Simulation summary

| Crystal | Case | Functional | Remark | Hf 4f7/2 BE shift from the substrate signal [eV] |
|---|---|---|---|---|
| bare a-HfO2 | surface Hf atom (bonded to 5 O; 0.8 Å below the surface's top heavy atom) | PBEsol ΔSCF on r2SCAN+rVV10 geometries | its lab check passed, but had no case like this; one small patch, and a learned potential made the glass; less sure for a transition metal in a compound | -0.41 |